Simulation summary

crystal & symmetry & case & theory & computed band-gap energy [eV] \\
\hline
Cd$_{3}$Mg$_{2}$O$_{6}$Zn & C2, #5 & - & HSE06 & 2.45 \\
PtSe$_{6}$SnTi & P312, #149 & pressure: 1.5 GPa & HSE06 & 0.54 \\
Mo$_{3}$NbW & Cmcm, #63 & - & r2SCAN & 0.00 \\
Cu$_{3}$W & Pmm2, #25 & - & HSE06 & 0.00 \\
InGaPAs & R3m & - & HSE06 & 0.79 \\
SnPbTi2O6 & I4mm & - & DD-r2SCANH & 2.65 \\
C$_{2}$NTi$_{3}$ & P$\bar{3}$m1, #164 & - & HSEsol+SOC & 0.00 \\
Se$_{5}$Te$_{3}$W$_{4}$ & P3m1, #156 & - & BEEF-vdW & 0.48 \\